Simulation summary

Compound	Space group	System	Functional	Remark	Result
CH$_{4}$ on the α-cristobalite SiO$_{2}$(101) facet with 4.9 Cl atoms per nm²	-	molecular adsorbate, areal density 0.61 nm⁻²	ωB97M-V//r2SCAN+rVV10	not checked against measurements	electronic adsorption energy ΔE$_{ads}$, exothermic negative -0.16 eV
amorphous HfO$_{2}$ film surface carrying 6.7 fluorine atoms per nm²	-	ligand transfer F* + AlCl(CH3)2 → CH3* + AlFCl(CH3), which hands CH3 to a top Hf atom (originally bonded to 5 F and 1 O), 1.19 nm^2 surface supercell	ωB97M-V//r2SCAN+rVV10	not checked against measurements; one patch of a glass that a learned potential made; the surface is metastable, as it has a lower form	E(most strongly bound state found) − E(separated reactants) -2.19 eV; E(separated products) − E(most strongly bound state found) 2.50 eV
Ru	#194	ordered alloy with Ir on 1 of 16 Ru sites, electrically neutral P$\bar{6}$m2 cell of Ru$_{15}$Ir, tensile test along [0001], fully relaxed apart from the imposed strain	r²SCAN	-	true stress at 1% elongation 5.79 GPa; true stress at 2.5% elongation 14.0 GPa; true stress at 5% elongation 26.4 GPa; true stress at 7.5% elongation 36.8 GPa; true stress at 8.8% elongation 41.1 GPa; true stress at 10% elongation 43.7 GPa
Al$_{2}$O$_{3}$-covered 4H-SiC(0001)	-	Si atom (bonded to 1 H at 1.76 Å and 3 C at 1.83 to 1.87 Å; bonded to the added H; 6.1 Å into the 4H-SiC from the interface at the Si face (0001) of 4H-SiC) at interstitial H (charge +1; 4.6 Å into the 4H-SiC from the interface at the Si face (0001) of 4H-SiC) in a stack	r2SCAN ΔSCF on HSE06 geometries	atoms' shifts narrowly missed their lab check; one small model of the interface; the frozen core made Si's shifts 12% too large in test molecules	Si 2p XPS chemical shift from the mean binding energy in the defect-free 4H-SiC interior 1.11 eV
monoclinic P21/c Hf$_{0.5}$Zr$_{0.5}$O$_{2}$ co-doped with La (6.25%) and Ta (6.25%) on the cation sublattice	-	+2% biaxial strain relative to the polar phase's (001) plane, lowest-energy orientation for this phase, one Hf$_{14}$Zr$_{14}$La$_{2}$Ta$_{2}$O$_{64}$ SQS cell	LDA	not checked against measurements	film energy relative to the polar orthorhombic phase (Pca2_1) film -56.6 meV per formula unit
the reaction HCOOH* → COOH* + H* on Mo(321) precovered with 1.8 acac per nm²	-	1.67 nm² cell, acac: acetylacetonate	harmonic transition-state theory on rev-vdW-DF2	this method missed its lab check on clean surfaces' barriers; the layer has a lower arrangement that the search missed	lg(k$_{fwd}$/s⁻¹) at 200 °C 11.5; lg(k$_{fwd}$/s⁻¹) at 300 °C 11.7; lg(k$_{fwd}$/s⁻¹) at 400 °C 11.9; log10(k$_{rev}$/s⁻¹) at 300 °C, per site at unit coverages 3.4
clean Si(100) p(2×2) with buckled dimers	-	reaction ZrCp(NMe2)3 → Zr(C5H5)(NMe2)2* + NMe2* (dissociative adsorption), slab area 1.18 nm² per cell	rev-vdW-DF2//r2SCAN+rVV10	not checked against measurements	E$_{ads}$ before reaction (negative = bound) -3.31 eV; ΔE$_{rxn}$ (separated reactants → product) -3.63 eV; ΔE from the isolated reactants to the product at the lowest-energy site found -4.66 eV
hydrogen-terminated germanium (111) with one hydrogen atom on every surface atom	-	band of the skeletal bend at Hf bonded to Ge and three N (mixed with the skeletal bend at N bonded to two C and Hf; torsion of CH3 bonded to N; one mode per cell) at the reacting site after the step Ge-H* + Hf(NMe2)4 → Ge-Hf(NMe2)3* + HNMe2, supercell cross-section 1.2 nm²	r2SCAN+rVV10	the product may have lower forms	relative contribution of the named vibration to the band 36 %
SiI3OC(CH3)(CHC(CH3)(O)) adsorbed on Ni/Si-terminated NiSi(010) (axes b < a < c)	-	-	r2SCAN+rVV10//rev-vdW-DF2	the same calculation in rev-vdW-DF2 missed its lab check on binding energies; a lower, chelated state may have been missed	harmonic Gibbs free energy of adsorption at 10 Pa and 200 °C -1.70 eV; harmonic Gibbs free energy of adsorption at 10 Pa and 300 °C -1.35 eV; harmonic Gibbs free energy of adsorption at 10 Pa and 400 °C -1.01 eV
interstitial H in amorphous In-W oxide (In:W = 5:1)	-	mean over sites	DD-PBE0	a learned potential made the glass; not checked against measurements	energy of a hydroxyl with two nearby trapped electrons relative to the hydride in charge state -1 -0.80 eV
cubic GaAs	-	nitrogen–gallium defect pair (N$_{\mathrm{As}}$–Ga$_{\mathrm{As}}$), charge +1, spin 1/2, about C1 symmetry, nucleus: As with 4 Ga at 2.44 to 2.54 Å, 3.83 Å from the atom with the most spin	DD-PBE0 on HSE06 geometries	-	⁷⁵As nuclear quadrupole coupling constant 24.9 MHz; integrated spin magnetization in the atom's Voronoi volume 0.053 electrons
additional Rb atom in porous low-k organosilicate (SiCOH) containing two CH3 groups for every three Si	-	q = +1, E$_{F}$ = E$_{g}$/2 above the VBM, average of the lowest-energy sites of all cells	r²SCAN	not checked against measurements; the glass is a bond-switching model	dissolution energy relative to bulk Rb -1.80 eV; solution energy (atomic Rb reference) -2.55 eV
wurtzite GaN	#186	hydrogen–beryllium defect pair (H$_{\mathrm{i}}$–Be$_{\mathrm{Ga}}$), charge 0, atom: N with 1 H at 1.01 Å and 3 Ga at 1.94 Å, 1.0 Å from the defect	r2SCAN ΔSCF	such values missed their lab check	N 1s core-level shift relative to the perfect crystal 0.82 eV; initial-state contribution to the N 1s core-level shift relative to the perfect crystal 0.37 eV; screening contribution to the N 1s binding-energy shift with respect to the pristine crystal 0.45 eV
bare monoclinic ZrO2(-111)	-	band of the antisymmetric deformation of CH3 bonded to Si (mixed with the antisymmetric deformation of CH3 bonded to N; 7 modes per cell) at the reacting site after the step SiMe3(NMe2) → SiMe3* + NMe2*, 1.3 nm² cell	r2SCAN+rVV10	the product may have lower forms	relative contribution of the named vibration to the band 79 %
ZrAl3	I4/mmm	D023 structure, in shear on (001) along [010], other stresses relaxed	r²SCAN	-	deformation energy (21% strain in shear) 183.3 meV/atom; deformation energy (23.4% strain in shear) 219.9 meV/atom; deformation energy (24.5% strain in shear) 237.6 meV/atom; deformation energy (24.9% strain in shear) 244.6 meV/atom
β-Ga$_{2}$O$_{3}$	#12	phosphorus substitutional on oxygen (P$_{\mathrm{O}}$), oxygen site having 3 gallium neighbours, mean distance 1.87 Å, excess of spin-up over spin-down worth 1 μB at charge +2 and 0 μB at charge +1, charge +2 relaxed to a metastable form	HSE	one charge is never the lowest (negative U)	trap level E$_{t}$ − E$_{v}$ (2+/+) 1.07 eV; trap depth E$_{c}$ − E$_{t}$ (2+/+) 3.14 eV
bixbyite-structure In$_{2}$O$_{3}$(111) fluorinated to 3.4 F per nm²	-	reaction In* + F* + H2O(g) → In(OH)* + HF(g) at a top In atom (originally bonded to 3 O and 3 F), 1.78 nm^2 surface supercell	r2SCAN+rVV10	not checked against measurements	reaction energy of the ligand's uptake 0.14 eV
atomic N adsorbed on fluorinated bixbyite Y2O3(111), with 9.3 F per nm²	-	surface coverage 0.52 /nm²	HSE06-D3//r2SCAN+rVV10	not checked against measurements; one of several forms of this termination; a bond of the surface opens	electronic adsorption energy ΔE$_{ads}$, exothermic negative -1.60 eV; binding energy relative to ½ N$_{2}$ (negative = more stable than ½ N$_{2}$) 3.31 eV
hydroxylated α-Al$_{2}$O$_{3}$(0001) surface bearing 15.3 bridging OH per nm²	-	reaction O-H* + ZrBr4 → O-ZrBr3* + HBr (first ligand exchange), slab area 1.37 nm² per cell	r2SCAN+rVV10	this method missed its lab check on barriers; a higher saddle may lie on the way; no saddle was found	E$_{act}$ (adsorbed reactants → TS) 1.44 eV
bilayer of α-In2Se3-type Al2Se3 (fourfold side down) in AbBcA CaAbC stacking	-	stacking listed bottom to top, anions in uppercase	HSE06-D3(BJ) on r2SCAN+rVV10 geometries	not checked against measurements	potential step (top vacuum minus bottom vacuum) -3907.8 mV
cubic ZnS	-	chlorine–silver defect pair (Cl$_{\mathrm{S}}$–Ag$_{\mathrm{Zn}}$), charge 0, atom: Ag with 3 S at 2.44 Å and 1 Cl at 2.83 Å, part of the defect	HSE06 ΔSCF on r2SCAN geometries	such values missed their lab check, which had only other elements	Ag 3d core-level binding energy shift relative to substitutional Ag on the Zn site in charge state -1 0.72 eV
reactant complex of the gas-phase ligand exchange Al(CH3CH(CH3)O)(CH3)2 + SiCl(CH3)3 → Al(CH3CH(CH3)O)(CH3)Cl + Si(CH3)4	-	S = 0	ωB97X-D3(BJ)	-	aluminum–carbon distance for the bond that the reaction cleaves 1.96 Å; MBO of the Al–C bond that breaks in the reaction 1.08; silicon–chlorine distance for the bond that the reaction cleaves 2.13 Å; MBO of the Si–Cl bond that breaks in the reaction 0.89; Al–Cl separation for the bond created by the reaction 2.58 Å; Al-Cl Mayer bond order (bond formed by the reaction) 0.30
2H-AlN	-	oxygen–lithium defect pair (O$_{\mathrm{N}}$–Li$_{\mathrm{Al}}$), charge 0, spin 1/2, about Cs symmetry, nucleus: N with 4 Al at 1.89 to 1.91 Å, 2.89 Å from the atom with the most spin, mean of 2 alike	PBEsol on HSE06 geometries	-	¹⁴N Fermi contact hyperfine constant 2.28 MHz; nitrogen-14 anisotropic hyperfine parameter (A∥ − a)/2 2.64 MHz; ¹⁴N quadrupole coupling constant e²qQ/h 0.25 MHz; integrated spin magnetization in the atom's Voronoi volume 0.050 electrons
4H-SiC	-	gold interstitial (Au$_{\mathrm{i}}$), 4H polytype, charge +2, spin 1/2, about Cs symmetry, nucleus: Au with 4 C at 2.04 to 2.38 Å and 1 Si at 2.31 Å, part of the defect, 2.1 Å from the atom with the most spin	PBEsol on HSE06 geometries	-	integrated spin magnetization in the atom's Voronoi volume 0.152 electrons